Simulation summary

CrVO₂(OH)₂ in #12 / r²SCAN+rVV10 / exfoliation energy (E_exf): 89.5 meV/Å^2
NaCaTa2O4F in P-6c2 / DFT (r2SCAN) / shear modulus of elasticity: 88 GPa / elastic modulus: 217 GPa